Computed values

Crystal, System, Method, Remark, Result
reaction SiCl* + H* → HCl* + Si* on Co/Si-terminated CoSi2(110), -, rev-vdW-DF2, -, Si-Cl bond length in the transition state (breaking bond) 2.56 angstrom; chlorine-hydrogen distance in the activated complex (bond being formed) 1.47 angstrom; modulus of the imaginary harmonic frequency of the transition structure on a rigid slab 529 1/cm; net Bader charge of the adsorbate at the transition state 0.18 e; ΔE_ZPE‡ for the forward reaction -0.10 eV
the reaction SiH3Cl* → SiH3* + Cl* on Si-terminated Mo3Si(110) precovered with 17.0 O per nm², 1.35 nm² cell, rev-vdW-DF2, "the layer has a lower arrangement that the search missed; the barrier may be too high, as the path starts above the reactants' lowest state; the surface itself rearranges; counts from the reactant's rearranged layer; the top may be too high, as its layer is in a higher form than the reactant's; the search may have missed a lower arrangement of the layer; may include a further rebuilding of the surface", Si-Cl bond length in the transition state (breaking bond) 2.42 angstrom; modulus of the imaginary harmonic frequency of the transition structure on a rigid slab 151 1/cm; net Bader charge of the adsorbate at the transition state -0.08 e; ΔE_ZPE‡ for the forward reaction 0.00 eV
SiCl4* dissociating into SiCl3* and Cl* on Ni/Si-terminated NiSi (111) precovered with 1.9 1-dimethylamino-2-propoxide per square nanometre, "1.54 nm² cell, dmap: 1-dimethylamino-2-propoxide", rev-vdW-DF2, the layer has a lower arrangement that the search missed; DFT didn't follow the whole path, Si-Cl bond length in the transition state (breaking bond) 2.10 angstrom; modulus of the imaginary harmonic frequency of the transition structure on a rigid slab 96 1/cm; net Bader charge of the adsorbate at the transition state -0.26 e; ΔE_ZPE‡ for the forward reaction -0.02 eV